compound  space group  case  method  remark  result
FrPtF6  R-3m  -1% biaxial strain in the (0001) plane  PET-MAD-S 1.6 (machine-learned potential)  doubtful: it relaxed to a cell whose proportions differ from the given one's by over 8%  lowest optical phonon at the zone centre (negative if imaginary) 64.59 cm⁻¹
LaCuC2  Amm2  -  PBEsol  -  lowest optical phonon at the zone centre (negative if imaginary) -200.8 cm⁻¹
Pd2Ni4ZnCd5  I4/mmm  -  r2SCAN-L  -  volume 15 Å³/atom
Nb4Rh4BiSb3  P-43m  -  HSE06  -  theoretical band gap 0.0 eV